Relaxed structures from a DFT study of these cases:
- an O vacancy with added 2 H near the interface of HfO2/SiO2 on Si0.75Ge0.25(001) strained to Si
- an O vacancy near the interface of HfO2/SiO2 on Si0.75Ge0.25(001) strained to Si

They can include metastable forms and reference structures, such as a clean host or a free molecule. Learned potentials proposed many of the starting structures, and made any amorphous part.

A periodic cell (Ge22H6Hf33O129Si100), relaxed in r2SCAN:
290
Lattice="10.8885 0 0 0 10.8885 0 1.0626 -0.3853 38.1647" pbc="T T T"
O 2.841 2.786 0.078
O 8.311 8.154 0.123
Si 4.051 3.879 0.217
Si 9.479 9.287 0.195
Si 1.596 1.766 0.329
Si 2.003 7.076 0.291
Si 4.071 9.41 0.278
Si 7.207 6.997 0.399
Si 7.507 1.821 0.486
Si 9.147 3.594 0.483
Ge 2.832 0.078 1.543
Si 0.248 8.16 1.497
Si 8.522 0.072 1.633
Si 5.681 2.796 1.606
Si 3.077 5.528 1.636
Ge 5.592 8.203 1.626
Ge 8.309 5.412 1.734
Ge 0.071 2.779 1.764
Si 4.298 1.401 2.938
Ge 1.562 4.237 2.997
Si 9.812 6.816 2.962
Si 1.522 9.546 2.97
Ge 7.023 9.639 2.967
Si 6.918 4.116 3.134
Si 4.338 6.832 3.109
Si 9.769 1.319 3.175
Ge 8.408 8.189 4.348
Si 5.619 0.07 4.374
Si 8.35 2.742 4.429
Ge 2.939 2.765 4.358
Si 0.208 5.537 4.436
Si 2.916 8.228 4.37
Si 0.264 -0.016 4.47
Si 5.656 5.502 4.514
Si 1.593 1.399 5.804
Si 6.979 1.399 5.758
Si 4.264 4.136 5.787
Si 9.738 4.128 5.782
Si 1.57 6.886 5.76
Si 7.046 6.862 5.824
Si 4.289 9.58 5.77
Si 9.745 9.552 5.775
Ge 8.363 0.037 7.141
Si 2.972 0.078 7.169
Si 0.216 2.767 7.161
Ge 5.619 2.754 7.151
Ge 2.912 5.515 7.163
Si 8.415 5.509 7.176
Si 5.663 8.229 7.167
Ge 11.074 8.185 7.175
Si 9.743 1.408 8.529
Si 4.322 6.854 8.547
Ge 1.573 9.607 8.549
Si 4.296 1.41 8.592
Si 1.547 4.143 8.554
Ge 7.005 4.158 8.55
Si 9.726 6.84 8.606
Si 7.013 9.571 8.566
Si 11.041 0.046 9.921
Si 5.7 0.071 9.935
Si 2.951 2.834 9.91
Ge 8.374 2.743 9.957
Si 5.635 5.507 9.955
Si 11.1 5.49 9.955
Ge 2.969 8.211 9.955
Si 8.363 8.223 9.956
Si 1.552 1.444 11.148
Si 9.714 4.158 11.301
Si 1.567 6.848 11.332
Si 6.988 6.864 11.304
Si 4.38 9.6 11.282
Si 7.012 1.389 11.399
Si 4.311 4.154 11.373
Si 9.697 9.59 11.365
Ge 2.966 0.143 12.5
Ge 11.074 2.72 12.578
Ge 8.335 5.506 12.714
Si 2.973 5.575 12.72
Si 11.101 8.223 12.685
Si 8.344 0.034 12.814
Si 5.675 2.772 12.771
Ge 5.685 8.238 12.754
Ge 1.576 4.125 13.944
Si 1.642 9.652 13.872
Si 4.301 1.357 14.064
Si 9.762 1.395 14.09
Si 9.754 6.885 14.083
Si 6.984 4.135 14.196
Si 4.23 6.963 14.19
Ge 7.032 9.578 14.355
Si 2.696 2.541 15.247
Si 0.556 0.26 15.283
Si 10.903 5.253 15.279
Si 8.705 3.015 15.398
Si 5.844 5.821 15.446
Si 3.231 8.808 15.362
Si 5.042 10.451 15.415
Si 8.265 7.892 15.612
O 1.599 1.435 15.748
O 9.796 4.163 15.861
O 7.08 6.806 15.858
H 0.791 5.913 16.345
O 3.208 3.269 16.608
O 8.193 2.212 16.733
O 11.181 10.341 16.687
H 5.28 0.011 16.818
O 2.403 8.661 16.811
O 5.158 5.516 16.895
O 8.898 8.125 17.116
Si 1.269 9.476 17.669
O 6.045 3.244 17.796
Si 7.49 2.595 18.144
Si 2.701 3.433 18.134
O 1.25 4.144 18.197
Si 5.299 4.612 18.213
O 10.226 6.092 18.278
Si 9.78 7.651 18.392
O 11.148 8.506 18.474
O 3.827 4.367 18.834
O 2.063 10.372 18.752
O 2.729 2.005 18.852
H 8.359 3.536 18.86
O 7.181 1.304 19.05
Si 0.551 5.325 19.077
O 6.19 5.317 19.366
H 1.577 6.299 19.458
Si 2.095 0.799 19.695
O 8.93 7.813 19.792
O 0.566 1.235 20.044
O 6.655 9.931 20.176
Si 7.461 0.45 20.385
O 10.758 4.649 20.367
O 9.088 0.293 20.501
Si 6.419 5.08 20.949
O 2.929 0.541 21.049
Si 10.362 1.002 21.184
O 7.83 4.44 21.359
Si 9.154 7.975 21.391
Hf 5.961 8.705 21.517
O 5.252 4.11 21.556
O 6.367 6.584 21.59
O 7.042 1.121 21.787
O 3.209 5.702 21.827
O 10.328 8.93 21.753
O 10.024 2.38 22.048
Hf 9.749 4.42 21.971
O 4.09 8.173 22.018
O 9.31 6.535 22.186
O 2.841 3.09 22.333
Si 3.874 4.318 22.343
O 1.497 7.637 22.321
O 7.827 8.504 22.265
O 10.984 0.234 22.477
Si 2.966 7.131 22.531
O 5.331 10.235 22.744
Hf 3.15 0.979 22.956
O 11.3 4.779 23.304
Hf 0.659 9.195 23.291
Hf 7.583 6.559 23.454
O 2.552 9.904 23.453
Hf 6.559 0.786 23.686
O 4.901 1.919 23.744
O 1.574 1.756 23.881
O 3.835 4.555 24.001
O 6.459 4.952 23.97
Hf 10.417 1.492 24.099
O 8.389 1.922 24.145
O 8.864 4.809 24.096
O 5.855 7.559 24.127
O 3.317 7.163 24.204
Hf 1.839 3.771 24.328
Hf 4.407 9.146 24.29
O 11.437 7.781 24.827
Hf 10.421 5.978 24.895
O 8.704 7.381 24.925
O 10.624 10.556 24.885
O 6.204 10.086 25.047
Hf 7.496 3.551 25.149
Hf 5.029 5.881 25.127
O 3.707 0.288 25.209
O 10.988 3.027 25.405
O 1.37 5.428 25.631
O 6.574 1.615 25.7
Hf 4.538 2.156 25.878
O 2.709 2.959 26.051
O 5.582 3.965 26.078
Hf 2.14 7.268 26.167
O 3.704 8.724 26.194
O 6.674 6.241 26.468
O 3.751 5.976 26.656
O 8.592 9.721 26.664
O 9.774 5.951 26.765
Hf 8.285 7.539 26.926
Hf 10.509 10.378 26.943
Hf 6.81 10.599 26.907
O 1.442 0.733 27.002
O 7.984 3.715 27.045
O 1.268 9.078 27.022
Hf 3.006 10.431 27.06
O 9.911 1.41 27.184
Hf 0.925 2.673 27.309
O 4.678 0.845 27.506
O 6.486 8.774 27.712
Hf 6.495 4.872 28.03
O 1.935 6.862 28.226
O 9.961 7.903 28.169
O 7.254 1.09 28.343
O 10.376 3.874 28.352
Hf 8.862 2.456 28.525
O 2.229 3.749 28.47
O 4.894 3.624 28.597
Hf 3.368 5.429 28.644
O 8.006 6.134 28.69
Hf 9.938 5.816 28.906
O 5.213 6.345 28.998
O 2.756 9.683 29.021
O 10.604 10.294 29.026
Hf 0.819 8.472 29.13
Hf 5.586 1.838 29.356
O 0.912 1.828 29.499
O 7.287 3.433 29.548
Hf 5.757 8.284 29.541
O 5.398 10.446 29.813
O 3.717 1.47 30.049
O 11.053 6.9 30.267
O 9.264 1.845 30.421
Hf 2.343 2.931 30.354
O 2.894 5.072 30.532
O 7.373 8.171 30.522
Hf 10.886 0.453 30.736
Hf 3.595 10.325 30.672
O 9.525 4.634 30.884
O 4.391 8.431 31.038
O 0.905 9.326 31.038
O 5.837 2.474 31.387
Hf 7.915 3.211 31.542
O 1.934 0.823 31.755
O 1.04 3.654 31.803
Si 10.563 4.471 32.104
Si 7.7 8.373 32.092
O 3.487 3.345 32.226
O 7.063 4.897 32.223
Hf 11.153 7.835 32.295
O 9.868 0.065 32.431
O 2.381 7.177 32.41
O 9.16 7.81 32.358
O 7.452 9.92 32.468
Hf 2.5 5.15 32.612
Si 4.821 2.569 32.665
O 7.792 1.675 32.777
O 11.222 5.78 32.773
O 3.201 9.805 32.85
O 6.486 7.559 32.904
O 4.253 1.084 33.036
Si 8.395 0.217 33.076
Si 2.738 0.444 33.142
O 4.713 5.91 33.092
Hf 4.043 7.918 33.109
O 9.739 3.558 33.204
Si 6.363 5.906 33.239
O 5.432 3.292 33.994
O 11.19 8.697 34.081
O 1.918 0.756 34.462
O 2.425 5.168 34.576
O 8.249 0.042 34.701
O 7.176 5.813 34.652
Si 9.965 3.413 34.866
O 3.404 7.581 34.965
O 11.493 2.862 35.2
O 8.772 2.487 35.406
O 9.628 4.894 35.406
O 9.25 7.451 35.389
O 3.477 2.526 35.473
Si 5.104 2.78 35.525
Si 10.749 8.12 35.514
Si 1.945 1.944 35.578
Si 8.48 6.041 35.608
Si 2.427 6.422 35.595
Si 7.792 1.22 35.71
O 6.18 1.546 35.665
O 11.808 6.953 35.877
O 5.44 3.783 36.77
O 10.812 9.201 36.758
O 1.852 1.265 37.047
O 2.843 5.862 37.068
O 7.872 5.975 37.113
O 8.12 0.765 37.216
H 5.785 9.6 37.236
H 10.71 3.645 37.331
O 4.019 7.927 37.963

A periodic cell (Ge22H6Hf33O129Si100, charge +2), relaxed in r2SCAN:
290
Lattice="10.8885 0 0 0 10.8885 0 1.0626 -0.3853 38.1647" pbc="T T T"
O 2.847 2.766 0.05
O 8.319 8.131 0.109
Si 4.05 3.864 0.225
Si 9.476 9.274 0.218
Si 1.601 1.75 0.325
Si 2.001 7.064 0.313
Si 4.072 9.387 0.275
Si 7.21 6.982 0.407
Si 7.505 1.805 0.499
Si 9.144 3.572 0.485
Ge 2.832 0.057 1.536
Si 0.246 8.143 1.51
Si 8.514 0.053 1.644
Si 5.677 2.777 1.611
Si 3.075 5.506 1.643
Ge 5.591 8.183 1.627
Ge 8.309 5.391 1.733
Ge 0.073 2.757 1.758
Si 4.296 1.375 2.936
Ge 1.56 4.21 2.997
Si 9.811 6.79 2.965
Si 1.526 9.527 2.972
Ge 7.02 9.612 2.972
Si 6.921 4.093 3.134
Si 4.343 6.807 3.11
Si 9.774 1.297 3.174
Ge 8.405 8.16 4.346
Si 5.615 0.043 4.372
Ge 2.935 2.735 4.354
Si 8.351 2.715 4.425
Si 0.207 5.508 4.434
Si 2.917 8.201 4.368
Si 0.264 -0.042 4.469
Si 5.657 5.474 4.513
Si 6.98 1.368 5.75
Si 1.594 1.369 5.801
Si 4.263 4.104 5.778
Si 9.74 4.097 5.778
Si 7.046 6.832 5.822
Si 1.572 6.854 5.753
Si 4.29 9.549 5.767
Si 9.745 9.52 5.769
Ge 8.36 0.002 7.131
Ge 5.614 2.716 7.139
Si 2.971 0.043 7.163
Si 0.216 2.733 7.156
Ge 2.912 5.48 7.155
Si 8.416 5.475 7.168
Ge 11.072 8.149 7.165
Si 5.662 8.195 7.162
Si 9.741 1.369 8.518
Si 1.555 4.102 8.544
Ge 7.002 4.121 8.529
Si 4.32 6.818 8.538
Ge 1.571 9.57 8.536
Si 4.298 1.37 8.584
Si 9.73 6.802 8.596
Si 7.014 9.535 8.557
Si 5.694 0.024 9.929
Si 11.042 0.006 9.907
Ge 8.357 2.696 9.934
Si 2.957 2.792 9.903
Si 11.105 5.446 9.938
Si 5.638 5.467 9.936
Ge 2.962 8.173 9.943
Si 8.368 8.188 9.942
Si 1.558 1.395 11.136
Si 9.707 4.106 11.262
Si 1.566 6.803 11.318
Si 6.989 6.828 11.279
Si 4.369 9.556 11.277
Si 7.006 1.341 11.386
Si 4.325 4.111 11.357
Si 9.702 9.552 11.352
Ge 2.959 0.097 12.507
Ge 11.051 2.661 12.541
Si 2.985 5.531 12.692
Ge 8.35 5.469 12.668
Ge 5.674 8.181 12.736
Si 11.1 8.177 12.672
Si 8.338 -0.014 12.799
Si 5.678 2.723 12.765
Ge 1.564 4.076 13.875
Si 1.653 9.576 13.878
Si 4.294 1.323 14.072
Si 9.776 1.321 14.082
Si 9.737 6.848 14.064
Si 7.029 4.093 14.153
Si 4.243 6.893 14.185
Ge 7.02 9.524 14.325
Si 2.622 2.476 15.197
Si 10.958 5.256 15.23
Si 0.545 0.15 15.296
Si 8.783 3.012 15.34
Si 5.859 5.727 15.418
Si 3.271 8.754 15.355
Si 5.053 10.41 15.401
Si 8.217 7.83 15.581
O 1.563 1.353 15.752
O 9.89 4.138 15.91
O 7.047 6.738 15.925
H 0.812 5.888 16.35
O 3.021 3.278 16.566
O 11.185 10.224 16.719
H 5.295 -0.054 16.814
O 8.306 2.309 16.757
O 5.141 5.277 16.831
O 2.496 8.639 16.846
O 8.878 8.103 17.082
Si 1.267 9.321 17.667
Si 2.527 3.336 18.084
Si 8.059 2.909 18.223
O 6.556 3.559 18.227
O 0.983 3.965 18.226
O 9.878 5.884 18.192
Si 5.288 4.592 18.258
Si 9.745 7.51 18.302
O 11.219 8.166 18.339
Si 10.276 4.349 18.55
O 2.534 1.88 18.758
O 3.797 4.133 18.776
O 1.896 10.206 18.884
O 7.895 1.699 19.277
O 5.82 5.596 19.44
Si 1.959 0.713 19.693
O 8.979 7.83 19.738
O 11.315 1.185 20.067
O 6.617 10.287 20.158
O 10.622 4.577 20.279
H 0.688 4.745 20.346
Si 7.54 0.701 20.489
Si 6.223 5.19 20.938
O 9.018 0.193 20.956
O 2.821 0.592 21.057
O 7.646 4.254 21.173
Si 10.357 0.997 21.327
H 7.351 3.313 21.326
Si 9.135 7.971 21.336
Hf 5.974 8.875 21.379
O 5.188 4.123 21.59
O 6.392 6.611 21.654
O 6.955 1.528 21.761
O 3.215 5.766 21.805
O 10.298 8.855 21.88
O 9.16 6.465 22.047
O 4.176 8.225 21.986
O 10.04 2.439 22.106
Hf 9.736 4.447 22.197
O 7.792 8.55 22.157
O 1.563 7.713 22.293
O 2.749 3.163 22.353
Si 3.805 4.366 22.366
Si 3.029 7.209 22.516
O 11.068 0.271 22.581
O 5.452 10.283 22.702
Hf 3.078 1.024 22.968
O 11.334 4.863 23.235
Hf 0.691 9.204 23.331
O 2.605 9.932 23.448
Hf 7.546 6.698 23.509
Hf 6.553 0.901 23.678
O 4.847 1.949 23.734
O 1.561 1.806 23.967
O 3.82 4.611 24.009
O 6.501 5.024 23.951
O 8.892 4.831 24.067
O 8.406 1.966 24.152
O 3.374 7.223 24.181
O 5.89 7.631 24.226
Hf 10.43 1.493 24.26
Hf 4.449 9.218 24.298
Hf 1.85 3.812 24.395
O 11.472 7.786 24.843
O 8.764 7.419 24.942
O 10.647 10.536 24.939
Hf 10.43 6.011 24.983
O 6.21 10.185 25.036
O 3.696 0.334 25.218
Hf 7.471 3.593 25.204
Hf 5.045 5.911 25.152
O 10.975 3.139 25.429
O 1.4 5.475 25.632
O 6.562 1.694 25.667
Hf 4.526 2.171 25.905
O 5.57 4.001 26.044
O 2.714 3.011 26.076
Hf 2.185 7.317 26.195
O 3.728 8.777 26.184
O 6.724 6.233 26.466
O 3.776 6.022 26.664
O 8.582 9.748 26.677
O 9.784 5.965 26.808
Hf 6.79 10.61 26.932
O 1.441 0.766 26.998
Hf 8.293 7.581 26.978
O 1.288 9.103 27.038
Hf 10.501 10.378 27.003
O 9.905 1.435 27.128
O 7.995 3.744 27.061
Hf 2.997 10.458 27.091
Hf 0.937 2.701 27.378
O 4.705 0.85 27.497
O 6.493 8.777 27.706
Hf 6.52 4.908 28.08
O 1.978 6.905 28.237
O 9.975 7.951 28.171
O 7.266 1.118 28.322
O 10.377 3.893 28.367
Hf 8.877 2.456 28.547
O 2.248 3.78 28.484
O 4.922 3.639 28.574
Hf 3.39 5.455 28.675
O 8.016 6.189 28.715
Hf 9.943 5.825 28.97
O 5.239 6.363 29.005
O 2.761 9.727 29.042
O 10.616 10.328 29.049
Hf 0.84 8.494 29.165
Hf 5.608 1.865 29.378
O 0.921 1.858 29.48
O 7.32 3.461 29.551
Hf 5.77 8.313 29.569
O 5.429 10.475 29.803
O 3.733 1.499 30.027
O 11.084 6.91 30.262
O 9.284 1.865 30.424
Hf 2.355 2.952 30.38
O 2.921 5.084 30.54
O 7.39 8.192 30.526
Hf 3.63 10.359 30.694
Hf 10.907 0.475 30.776
O 9.545 4.671 30.883
O 4.401 8.461 31.035
O 0.895 9.345 31.056
O 5.848 2.505 31.38
Hf 7.932 3.236 31.578
O 1.95 0.853 31.739
O 1.045 3.673 31.805
Si 10.573 4.496 32.118
Si 7.714 8.38 32.104
O 3.496 3.356 32.227
O 7.059 4.919 32.21
O 9.176 7.81 32.349
Hf 11.167 7.859 32.347
O 9.876 0.09 32.438
O 2.396 7.196 32.416
O 7.469 9.929 32.464
Hf 2.522 5.17 32.647
Si 4.834 2.583 32.671
O 7.789 1.679 32.763
O 11.237 5.8 32.783
O 3.194 9.821 32.836
O 6.49 7.571 32.901
O 4.268 1.082 32.985
Si 8.398 0.228 33.09
Si 2.746 0.463 33.142
O 4.712 5.927 33.092
Hf 4.048 7.936 33.147
O 9.725 3.576 33.188
Si 6.365 5.918 33.247
O 5.443 3.299 33.994
O 11.181 8.73 34.102
O 1.917 0.772 34.447
O 2.433 5.179 34.587
O 7.18 5.819 34.647
O 8.249 0.049 34.703
Si 9.961 3.419 34.872
O 3.402 7.585 34.974
O 11.495 2.871 35.172
O 3.478 2.532 35.441
O 8.763 2.491 35.385
O 9.63 4.906 35.388
O 9.245 7.461 35.377
Si 5.106 2.784 35.535
Si 10.737 8.134 35.54
Si 1.945 1.955 35.578
Si 8.481 6.049 35.616
Si 2.421 6.427 35.623
Si 7.789 1.223 35.722
O 6.177 1.543 35.651
O 11.8 6.96 35.857
O 5.442 3.784 36.772
O 10.812 9.206 36.776
O 1.853 1.267 37.033
O 2.824 5.855 37.081
O 7.871 5.968 37.111
O 8.121 0.766 37.216
H 5.784 9.571 37.228
H 10.688 3.61 37.318
O 4.02 7.902 37.959

A periodic cell (Ge22H6Hf33O129Si100, charge +2), relaxed in r2SCAN:
290
Lattice="10.8885 0 0 0 10.8885 0 1.0626 -0.3853 38.1647" pbc="T T T"
O 2.858 2.777 0.036
O 8.324 8.14 0.083
Si 4.063 3.871 0.227
Si 9.482 9.28 0.213
Si 1.617 1.756 0.325
Si 2.006 7.071 0.321
Si 4.072 9.396 0.274
Si 7.218 6.989 0.39
Si 7.514 1.81 0.506
Si 9.149 3.576 0.484
Ge 2.837 0.063 1.541
Si 0.246 8.148 1.511
Si 8.518 0.054 1.646
Si 5.681 2.779 1.612
Si 3.08 5.51 1.645
Ge 5.595 8.185 1.616
Ge 8.31 5.4 1.725
Ge 0.08 2.761 1.752
Si 4.295 1.384 2.941
Ge 1.56 4.217 2.997
Si 9.807 6.798 2.965
Si 1.524 9.536 2.972
Ge 7.018 9.616 2.969
Si 6.921 4.103 3.13
Si 4.345 6.817 3.108
Si 9.776 1.305 3.171
Ge 8.399 8.165 4.349
Si 5.612 0.047 4.371
Ge 2.931 2.742 4.358
Si 8.349 2.723 4.422
Si 0.202 5.514 4.432
Si 2.914 8.208 4.366
Si 0.259 -0.035 4.471
Si 5.654 5.48 4.512
Si 6.974 1.378 5.748
Si 1.585 1.377 5.804
Si 4.256 4.115 5.781
Si 9.732 4.106 5.777
Si 7.038 6.839 5.824
Si 1.564 6.864 5.752
Si 9.736 9.529 5.771
Si 4.281 9.558 5.767
Ge 8.349 0.012 7.132
Ge 5.605 2.724 7.141
Si 2.96 0.051 7.164
Si 0.203 2.742 7.156
Ge 2.9 5.488 7.156
Si 8.405 5.482 7.169
Si 5.649 8.203 7.162
Ge 11.062 8.157 7.166
Si 9.726 1.381 8.52
Si 1.537 4.113 8.544
Ge 6.99 4.13 8.534
Si 4.304 6.829 8.54
Ge 1.557 9.58 8.539
Si 4.282 1.381 8.585
Si 9.715 6.811 8.598
Si 6.997 9.547 8.557
Si 5.673 0.034 9.93
Si 11.024 0.018 9.908
Ge 8.344 2.707 9.942
Si 2.935 2.801 9.905
Si 5.619 5.476 9.935
Si 11.086 5.454 9.942
Ge 2.942 8.18 9.948
Si 8.348 8.198 9.94
Si 1.533 1.409 11.143
Si 9.691 4.117 11.274
Si 1.544 6.812 11.323
Si 6.965 6.841 11.278
Si 4.346 9.569 11.28
Si 9.68 9.563 11.349
Si 6.982 1.352 11.388
Si 4.299 4.124 11.355
Ge 2.932 0.107 12.513
Ge 11.034 2.673 12.561
Si 2.961 5.54 12.7
Ge 8.321 5.483 12.669
Ge 5.647 8.191 12.737
Si 11.073 8.189 12.67
Si 8.313 -0.007 12.795
Si 5.644 2.734 12.759
Ge 1.551 4.088 13.898
Si 1.617 9.589 13.883
Si 4.263 1.338 14.075
Si 9.734 1.332 14.085
Si 6.983 4.111 14.142
Si 9.707 6.866 14.061
Si 4.208 6.916 14.193
Ge 6.991 9.534 14.322
Si 2.6 2.482 15.228
Si 10.921 5.269 15.224
Si 0.502 0.163 15.297
Si 8.724 3.026 15.33
Si 5.821 5.744 15.422
Si 3.235 8.781 15.368
Si 5.028 10.426 15.4
Si 8.185 7.844 15.583
O 1.53 1.356 15.747
O 9.835 4.153 15.839
O 7.016 6.749 15.925
H 0.771 5.902 16.343
O 3.012 3.225 16.62
O 8.228 2.352 16.749
O 11.141 10.246 16.723
H 5.277 -0.038 16.811
O 5.093 5.298 16.831
O 2.466 8.689 16.865
O 8.837 8.139 17.081
Si 1.222 9.353 17.68
Si 2.463 3.355 18.123
O 9.838 5.906 18.128
Si 8.041 2.967 18.227
O 0.924 3.962 18.167
O 6.524 3.621 18.265
Si 5.234 4.621 18.265
Si 9.711 7.517 18.287
O 11.176 8.195 18.343
Si 10.267 4.403 18.625
O 3.75 4.157 18.792
O 2.456 1.924 18.864
O 1.827 10.244 18.909
O 7.803 1.717 19.253
O 5.733 5.656 19.451
O 8.939 7.833 19.734
Si 1.911 0.721 19.765
O 6.551 10.268 20.137
O 10.507 4.623 20.236
O 11.31 1.158 20.278
Si 7.496 0.683 20.433
O 8.964 0.148 20.884
Si 6.186 5.221 20.923
O 2.824 0.551 21.101
H 7.404 3.404 21.238
O 7.635 4.356 21.151
Si 9.13 8.028 21.319
Si 10.212 1.015 21.42
Hf 5.954 8.844 21.355
O 5.181 4.125 21.593
O 6.371 6.635 21.664
O 6.949 1.472 21.762
O 3.207 5.74 21.835
O 10.317 8.915 21.815
O 9.731 2.513 21.962
Hf 9.851 4.549 21.998
O 9.176 6.544 22.086
O 4.155 8.211 22.067
O 7.775 8.59 22.153
O 1.53 7.683 22.328
O 2.749 3.123 22.413
Si 3.8 4.339 22.38
Si 2.992 7.173 22.537
O 5.388 10.271 22.677
O 10.737 0.347 22.806
Hf 3.065 1.011 22.99
H 8.855 2.215 23.105
O 11.35 4.834 23.296
Hf 11.529 9.186 23.345
Hf 7.57 6.667 23.497
O 2.529 9.929 23.454
Hf 6.504 0.846 23.621
O 4.848 1.937 23.709
O 6.482 5.01 23.936
O 1.51 1.771 24.01
O 8.513 1.95 24.038
O 3.827 4.581 24.031
O 8.884 4.843 24.08
O 3.357 7.184 24.208
O 5.894 7.608 24.248
Hf 4.417 9.169 24.247
Hf 1.842 3.799 24.414
Hf 10.554 1.344 24.697
O 11.488 7.722 24.835
O 8.786 7.388 24.947
Hf 10.45 5.958 24.992
O 6.137 10.174 25.012
Hf 5.047 5.901 25.144
O 10.772 10.311 25.067
O 3.662 0.349 25.18
Hf 7.484 3.646 25.18
O 6.649 1.702 25.56
O 11.032 3.176 25.563
O 1.437 5.45 25.673
Hf 4.568 2.163 25.858
O 2.772 2.978 26.098
O 5.601 3.985 26.064
Hf 2.2 7.301 26.189
O 3.725 8.793 26.158
O 6.769 6.179 26.451
O 8.487 9.718 26.549
O 3.817 6.032 26.686
O 1.37 0.765 26.918
O 9.795 1.302 26.891
O 9.855 5.994 26.871
Hf 8.297 7.569 26.946
Hf 6.718 10.559 26.899
O 8.042 3.728 27.039
Hf 2.956 10.472 27.032
O 1.333 9.076 27.054
Hf 10.408 10.158 27.068
O 4.731 0.842 27.445
Hf 1.05 2.707 27.436
O 6.485 8.731 27.692
O 9.994 8.201 28.008
Hf 6.565 4.885 28.081
O 7.269 1.063 28.279
O 2.043 6.93 28.269
Hf 8.892 2.345 28.444
O 10.396 3.796 28.357
O 2.321 3.819 28.501
O 4.976 3.643 28.613
Hf 3.453 5.498 28.696
O 8.067 6.188 28.72
Hf 9.957 5.708 28.967
O 5.311 6.353 29.021
O 2.776 9.77 29.016
O 10.684 10.392 29.073
Hf 0.892 8.501 29.152
Hf 5.648 1.846 29.366
O 1.021 1.866 29.468
O 7.402 3.409 29.502
Hf 5.818 8.312 29.576
O 5.461 10.464 29.782
O 3.786 1.496 30.02
O 11.028 6.923 30.165
O 9.34 1.827 30.35
Hf 2.44 2.972 30.392
O 7.459 8.222 30.505
O 2.955 5.102 30.555
Hf 3.656 10.351 30.674
Hf 10.971 0.501 30.784
O 9.615 4.62 30.868
O 4.417 8.448 31.008
O 0.957 9.326 31.047
O 5.909 2.493 31.363
Hf 7.994 3.213 31.536
O 2.022 0.846 31.735
O 1.107 3.639 31.818
Si 10.636 4.467 32.117
Si 7.77 8.373 32.09
O 3.572 3.361 32.217
O 7.105 4.896 32.169
O 9.223 7.788 32.339
O 9.935 0.088 32.434
O 2.437 7.197 32.421
Hf 11.211 7.861 32.35
O 7.528 9.916 32.474
O 7.854 1.667 32.727
Si 4.906 2.581 32.667
Hf 2.587 5.17 32.658
O 11.293 5.796 32.733
O 3.261 9.82 32.833
O 6.534 7.552 32.856
O 4.334 1.085 32.989
Si 8.456 0.221 33.087
Si 2.816 0.463 33.143
O 4.757 5.917 33.073
Hf 4.096 7.935 33.144
O 9.774 3.567 33.184
Si 6.415 5.898 33.212
O 5.502 3.306 33.99
O 11.208 8.741 34.087
O 1.969 0.772 34.435
O 2.468 5.181 34.592
O 7.232 5.809 34.609
O 8.297 0.06 34.698
Si 10.003 3.418 34.875
O 3.452 7.577 34.965
O 11.536 2.868 35.161
O 3.519 2.537 35.422
O 8.795 2.499 35.376
O 9.676 4.912 35.372
O 9.279 7.463 35.353
Si 5.146 2.788 35.533
Si 10.765 8.145 35.533
O 6.214 1.544 35.638
Si 1.988 1.954 35.572
Si 8.519 6.049 35.599
Si 2.457 6.433 35.626
Si 7.826 1.229 35.721
O 11.838 6.976 35.83
O 5.473 3.786 36.77
O 10.832 9.212 36.768
O 1.887 1.264 37.02
O 2.841 5.86 37.083
O 7.894 5.973 37.084
O 8.151 0.77 37.212
H 5.778 9.58 37.223
H 10.683 3.601 37.308
O 4.015 7.914 37.956
